With GGA-PBEsol, we obtain for Au3Sn2Sb2 (C2/m) a bulk modulus of 80 GPa.

Calculations on Ag3LaGa2O6 (C2/m) with r²SCAN yield a bulk modulus of 126 GPa.

With EAM (force field), we obtain for Fe2Co4Ni3Pd (P1) a bulk modulus of 160 GPa.

Calculations on V3Te (Pm-3n) with GGA-PBEsol yield a bulk modulus of 195 GPa.

With PET-OMat-S (machine-learned potential), we obtain for Ag2Au7Cu (Pm) a bulk modulus of 122 GPa.

Calculations on Zr2TaNb3N2 (Imma) with GGA-PBEsol yield a bulk modulus of 210 GPa.

With GGA-PBEsol, we obtain for Hf4InC2Sb (P-6m2) a bulk modulus of 146 GPa.

Calculations on GaB2P3 (Imm2) with SevenNet-l3i5 (machine-learned potential) yield a bulk modulus of 160 GPa.